Calculated properties

At the PBE0 level, KRbZrClI3Br2 in P1 shows a calculated band gap E_g of 3.8 eV.